## gaseous Pt(C9H5F5NO)2 (C9H5F5NO has SMILES [O-]C(=Cc1ccccn1)C(F)(F)C(F)(F)F), from the crystal with space group P21/c, 2 formula units per primitive cell, hypothetical packing copied from the Pd analogue
r2SCAN on an unrelaxed geometry taken from a crystal results
energy of the S = 1 state relative to the S = 0 state: 223 kJ/mol

## gaseous Ru3(CO)10(NO)2, from the crystal with space group P21/c, 4 formula units per primitive cell
r2SCAN on an unrelaxed geometry taken from a crystal results
energy of the S = 1 state relative to the S = 0 state: 91 kJ/mol
energy of the S = 3 state relative to the S = 0 state: 534 kJ/mol

## gaseous Ti(C10H18P3)2 (C10H18P3 has SMILES CC(C)(C)c1p[p-]c(C(C)(C)C)p1), from the crystal with space group C2221, 2 formula units per primitive cell, an ordered model of a disordered crystal
r2SCAN on an unrelaxed geometry taken from a crystal results
energy of the S = 1 state relative to the S = 0 state: 21 kJ/mol